r2SCAN + Boltzmann transport (3- and 4-phonon and isotope scattering) predicts that 3C-SiC (F-43m) (remark: only informally compared with measurements) has a κL at 200 K of 955 W/(m·K), a κL at 300 K of 505 W/(m·K), a κL at 400 K of 339 W/(m·K) and a κL at 600 K of 205 W/(m·K). Experimentally, it has a thermal conductivity of 490 W/(m K) (β (3C), single crystal, 300 K). harmonic transition-state theory on RPBE//rev-vdW-DF2 predicts that the reaction Rh(CH3CH(CH2)CH3)F3* → Rh(CH3CH(CH2)CH3)F2* + F* on Al/Rh-terminated RhAl(110) has a decadic logarithm of the forward rate coefficient in s⁻¹ at 200 °C of 10.5, a decadic logarithm of the forward rate coefficient in s⁻¹ at 300 °C of 11.1, a decadic logarithm of the forward rate coefficient in s⁻¹ at 400 °C of 11.4 and a log10 of the reverse reaction rate per site in s⁻¹ at unit coverages and 300 °C of 6.4. PBE0-D3(BJ)/SMD//B3LYP-D4 with no outer waters predicts that the aqueous equilibrium [Au(H2O)2]⁺ + CH4N2S ⇌ [Au(CH4N2S)(H2O)]⁺ + H2O (ligand, in any protonation state: thiourea) (remark: the same calculation in ωB97M-V/SMD missed its lab check; the method's mean absolute error on like measurements is 8.8 log units) has a base-10 logarithm of the binding constant K at 25 °C of 20.2. transition-state theory on rev-vdW-DF2//r2SCAN+rVV10 gives the etch step (*Si)SiF3 + HF(g) + H2O(g) → *SiH + H2O(g) + SiF4(g) (HF breaking the last Si-Si back bond, with H2O as the proton's relay; once the site has reacted with 2 HF) on silicon (100)-(2×1) with a single hydrogen on each dimer atom (1.18 nm² cell) (remark: r2SCAN+rVV10 missed its lab check on barriers) a log10 of the first-order rate constant in s⁻¹ for reaction of the adsorbed reactant at 25 °C of -12.6, a log10 of the first-order rate constant in s⁻¹ for reaction of the adsorbed reactant at 250 °C of -2.8 and a log10 of the first-order rate constant in s⁻¹ for reaction of the adsorbed reactant at 600 °C of 2.3. ωB97X-D3(BJ) gives the gas-phase oxygen transfer Ru(PhEt) + N2O → RuO(PhEt) + N2 (PhEt: ethylbenzene) a N–O bond length (reacting bond, second reactant) of 1.18 Å, a MBO of the reacting N–O bond in reactant 2 of 1.74 and a q_Hirshfeld(N) at the reaction site in reactant 2 of 0.22 e. PBEsol on r2SCAN geometries predicts that glide on (0001) with slip vector 1/3[2-1-10] in AlN (P6_3mc) (in the shuffle set) (remark: not checked against measurements) has an unstable stacking fault energy γ_usf with relaxation only normal to the slip plane of 2575 mJ/m². transition-state theory on r2SCAN-D4//PBE0-D3(BJ) predicts that the gas-phase reaction SiF3(NHiPr) → SiF3(NH2) + propene (remark: not checked against measurements) has a log10 of the HPL rate constant k∞ in s⁻¹ at 200 °C of -16.8, a log10 of the HPL rate constant k∞ in s⁻¹ at 300 °C of -11.5 and a log10 of the HPL rate constant k∞ in s⁻¹ at 400 °C of -7.8. rev-vdW-DF2 gives AlH2(hfac) adsorbed on Al-terminated θ-CuAl2(001) (hfac: hexafluoroacetylacetonate) a ΔE_ZPE upon adsorption of -0.02 eV, a net adsorbate charge (Bader partitioning of the electron density) of -1.94 e, a ΔΦ (after minus before adsorption) at one adsorbate per 1.83 nm² of 0.21 eV and a largest harmonic frequency of the adsorbed species of 3102 cm^-1. r2SCAN+rVV10 gives the etch step *ReO3 + *F → ReO3F(g) (the Re is an adatom, and takes F from the terrace) on Re(0001) with a terrace F density of 3.8 per nm² (1.05 nm² cell) (remark: the saddle covers only part of the step) a ZPE correction to the activation energy of -0.02 eV. RPBE//rev-vdW-DF2 predicts that NH2NH* → NH2N* + H* on Ir(211) (remark: not checked against measurements) has a reaction energy relative to isolated adsorbed species, without coadsorbate interactions of -0.53 eV. PBE0-D3(BJ)/SMD//B3LYP-D4 predicts that the aqueous cleavage of the P-O bond of PO(OH)2-OSi(OH)3 (a cluster model of phosphosilicate glass) by HF with H3O⁺ (3 further explicit waters, etchant at 1 mol/L, its parts already together, associative path) (remark: this method missed its lab check) has a product-complex free energy at 25 °C, referenced to the free reactants of -5.5 kJ/mol. rev-vdW-DF2 gives the band of the Si-Cl stretch of Cl bonded to Si (mixed with the motion of the slab's own bonds; 4 modes per cell) on Cl:Si0.5Ge0.5(100)-2×1 with both atoms of every dimer singly Cl-terminated (1.2 nm² cell) (remark: one random arrangement of the alloy) a mean harmonic wavenumber weighted by IR intensity of 544 cm^-1. transition-state theory on PBE0-D3(BJ) gives the gas-phase reaction Ti(C5Me5)(OMe)3 → Ti(C5Me5)H(OMe)2 + HCHO (remark: not checked against measurements; the saddle lies below the separated products) a log10 of the HPL rate constant k∞ in s⁻¹ at 200 °C of -12.1, a log10 of the HPL rate constant k∞ in s⁻¹ at 300 °C of -7.7 and a log10 of the HPL rate constant k∞ in s⁻¹ at 400 °C of -4.6. r2SCAN meta-GGA predicts that a nickel dopant on a silicon site in MoSi2 (I4/mmm) (remark: it's magnetic in only some functionals) has a relaxation volume in a 225-site supercell of 0.3 Å³, a minimum interatomic distance between the defect atom and Si of 2.44 Å, a displacement of the Ni defect atom from its site center of 0.07 Å, a net atomic charge of the Ni defect atom from Bader analysis of -0.29 e and a local magnetic moment of the Ni defect atom, positive when parallel to the cell's total moment of 0.42 Bohr magnetons. DD-PBE0 gives interstitial H in amorphous In-Ga oxide (In:Ga = 1:2) (180-atom sample no. 5) (remark: a learned potential made the glass; the activation energy is too high, to judge by measurements) a long-range migration barrier from the lowest-energy site, charge state +1 of 1.40 eV. ωB97M-V//ωB97X-D3(BJ) gives the gas-phase dissociation SiF2(OtBu)⁻ → SiF(OtBu) + F⁻ (remark: not checked against measurements) a dissociation energy (T = 0 K) of 3.10 eV. harmonic transition-state theory on RPBE//rev-vdW-DF2 predicts that the reaction Ru(C6H6)(chd)* → Ru(cyclo[CCHCHCHCHCH])(chd)* + H* on Ru(0001) precovered with 2.5 CN per nm² (1.59 nm² cell, chd: 1,3-cyclohexadiene) has a decadic logarithm of the forward rate coefficient in s⁻¹ at 200 °C of 6.8, a decadic logarithm of the forward rate coefficient in s⁻¹ at 300 °C of 7.9, a decadic logarithm of the forward rate coefficient in s⁻¹ at 400 °C of 8.7 and a log10 of the reverse reaction rate per site in s⁻¹ at unit coverages and 300 °C of -7.9. harmonic transition-state theory on optB88-vdW//rev-vdW-DF2 predicts that Al(CH3)2Br(a) → Al(CH3)Br(a) + CH3(a) on the molybdenum (321) surface (remark: the same calculation in rev-vdW-DF2 missed its lab check on barriers; the saddle is mainly another motion than the bond's breaking; further bonds break past the saddle) has a decadic logarithm of the forward rate coefficient in s⁻¹ at 200 °C of 12.7, a decadic logarithm of the forward rate coefficient in s⁻¹ at 300 °C of 12.7, a decadic logarithm of the forward rate coefficient in s⁻¹ at 400 °C of 12.8, a log10 of the reverse reaction rate per site in s⁻¹ at unit coverages and 300 °C of 8.6 and a log10 of the reactive sticking coefficient at 300 °C of 0.0. TASK on r2SCAN geometries predicts that As-site-doped GaAs (F-43m) with 8.1×10²⁰ Ge atoms per cm³ (3.7% of that sublattice) (periodic array of neutral dopants, at the undoped r2SCAN lattice, no spin-orbit coupling) (remark: not checked against measurements) has a band velocity at EF normalised to the undoped value after correction for band folding by the dopant array of 1, an unfolded-band spectral weight at kF of 86 %, a projection of the band onto Ge atoms at the Fermi surface of 9.6 % and a projection of the pristine host band onto the atom the dopant replaces, at the Fermi surface of 2.7 %. r2SCAN molecular dynamics predicts that one impact of a neutral 8 eV He atom on pristine W(100) (incident along the normal, on a line that passes 1.63 Å from W at the top and 1.06 Å from W 1.5 Å below the top, slab at 0 K, depths below the host's highest atom, negative above it) (remark: one trajectory, not a mean) has a projectile depth d(t = 0.7 fs) of -3.12 Å, a projectile depth d(t = 4 fs) of -2.47 Å, a projectile depth d(t = 7.4 fs) of -1.82 Å, a projectile depth d(t = 10.8 fs) of -1.17 Å, a projectile depth d(t = 14.6 fs) of -0.53 Å and a projectile depth d(t = 19 fs) of 0.10 Å. r2SCAN meta-GGA predicts that an O atom (neighbours Ga at 1.86 Å (which has 4 O), Zn at 1.98 Å (4 O), Zn at 2.01 Å (3 O); 3.25 Å from the defect) at an O vacancy (charge +1; the missing O was bonded to 2 Ga and 2 Zn; nearest metals Ga at 1.6 Å, Zn at 1.9 Å, Zn at 2.4 Å, Ga at 2.4 Å and Zn at 3.5 Å) in InGaZnO4 (amorphous) (remark: a learned potential made the glass; this form is never the stable one in HSE06) has a s-projected atomic spin population (PAW sphere) of 0.005 electrons and an on-site p spin magnetisation within the PAW radius of 0.048 electrons. LDA on rescaled PBEsol geometries predicts that the {100}-microfaceted close-packed step (A step) on the (111) surface of CoSi2 (fluorite structure, unreconstructed, terrace ending in a whole Si-Co-Si layer, one layer high, from the vicinal (335) surface with terraces 11.9 Å wide, third lowest-energy edge termination in PBEsol at midway chemical potentials, whose least coordinated atom is Co with 4 neighbours, with 1 fewer Si atom per period than the crystal and its terraces would have) (remark: the same calculation in r2SCAN+rVV10 missed its lab check) has an E_step per period (μ halfway between the pure-element limits) of 1625 meV, an E_step per unit length (μ midway between the pure-element limits) of 434.6 meV/Å, an E_step per period (Co-rich, μ_Co = μ of pure Co) of 1163 meV and an E_step per period (Si-rich, μ_Si = μ of pure Si) of 2086 meV. r2SCAN+rVV10 predicts that single Cs atom on freestanding pristine monolayer 1T-HfSe2 (remark: this method missed its lab check; may not be converged) has a transition-state energy for penetration relative to the free atom of 4.96 eV and a formation energy of the pass-through transition state, referenced to bulk Cs of 5.73 eV. r2SCAN with spin–orbit coupling + Boltzmann transport with a constant mean free path gives RuAl2 (I4/mmm) (r2SCAN structure) (remark: the same calculation in r2SCAN missed its lab check; its Fermi surface is small, so slight doping could change this greatly; it has a gap, or nearly one, in some functional, so may be no metal) an apparent charge-carrier density from the modulus of the mean Hall constant at 295 K of 0.0233 ×10²² cm⁻³ and a Hall mobility μH at 295 K per nanometer of mean free path of 6.34 cm²/Vs. B2GP-PLYP-D3(BJ)//ωB97X-D3(BJ) predicts that gaseous Ga(NH2) (name: amidogallium) (remark: not checked against measurements) has a first adiabatic ionization energy of 8.51 eV. ωB97X-D3(BJ) gives gaseous Sc(NH2)2⁻ (singlet, anion of: diamidoscandium) an energy of zero-point vibrations of 1.254 eV, a lowest harmonic vibrational frequency of 95 cm^-1 and a highest harmonic frequency of 3635 cm^-1. transition-state theory on ωB97M-V//r2SCAN+rVV10 gives the reaction O-H* + Ru(EtCp)2 → O-Ru(EtCp)* + EtCpH (Ru(EtCp)2 = bis(ethylcyclopentadienyl)ruthenium) at a full inhibitor layer of butylphosphonic acid (bound by BuPO3H2 + OH* → PC4H10O3* + H2O; 4.5 per nm²), less one molecule per cell, on hydroxylated m-ZrO2(-111) slab carrying 4.5 bridging OH per nm² (1.33 nm² cell, gas at 10 Pa) (remark: not checked against measurements; from a constrained structure, not a true saddle; the final products' energy is unknown; the reference layer relaxed to a lower form; with estimated vibrations) a lg(r_net / s⁻¹) per site, competing pathways excluded, T = 150 °C of -55.7, a lg(r_net / s⁻¹) per site, competing pathways excluded, T = 250 °C of -45.4 and a lg(r_net / s⁻¹) per site, competing pathways excluded, T = 350 °C of -38.4. r2SCAN-D4//ωB97X-D3(BJ) predicts that the gas-phase DI channel e⁻ + SiBr3 → 2e⁻ + SiBr2⁺ + Br (remark: not checked against measurements) has a thermochemical threshold Eth(0 K) of 11.48 eV. ωB97M-V//ωB97X-D3(BJ) predicts that the gas-phase dissociative electron attachment e⁻ + MoO(OEt) → MoO + OEt⁻ (remark: not checked against measurements) has a thermochemical threshold Eth(0 K) of 2.90 eV. r2SCAN-D4//ωB97X-D3(BJ) predicts that the gas-phase dissociative ionization e⁻ + CH3CO → CH2=C=O⁺ + H + 2 e⁻ (parent molecule: acetyl radical) (remark: not checked against measurements) has a thermochemical threshold Eth(0 K) of 11.24 eV. scalar-relativistic LDA predicts that an isolated pair of neutral Y and Pd atoms (lowest electronic state found, relative to the separate atoms) (remark: not checked against measurements) has an interaction energy at a separation of 2.2 Å of -4.504 eV. scalar-relativistic LDA predicts that a free pair of neutral rhodium and iridium atoms (lowest electronic state found, spin-unrestricted) (remark: unlike r2SCAN's) has a number of unpaired electrons (nα − nβ) at r = 1.2 Å of 0.00 and a number of unpaired electrons (nα − nβ) at r = 2 Å of 2.